Computed values

PBEsol on HSE06 geometries run on HZO (HfZrO4) (#7), Ag_Hf defect, polar orthorhombic phase, Hf and Zr in alternate (001) planes, charge 0, spin 1/2, about C1 symmetry, nucleus: Zr with 7 O at 2.09 to 2.26 Å, 2.09 Å from the atom with the most spin (remark: hardly checked against measurements for such a metal; the isotropic part is numerically unsure by about 3 MHz; the isotropic part lacks core polarization) finished: isotropic hyperfine parameter a for zirconium-91 = 7.29 MHz
HSE06 run on m-zirconia, F_O–Nb_Zr pair, charge +1, spin 1/2, on the O site with 3 Zr at a mean 2.09 Å, about C1 symmetry, nucleus: Zr with 7 O at 2.05 to 2.29 Å, 3.37 Å from the atom with the most spin (remark: hardly checked against measurements for such a metal; the isotropic part is numerically unsure by about 3 MHz; the isotropic part lacks core polarization) finished: isotropic hyperfine parameter a for zirconium-91 = -6.97 MHz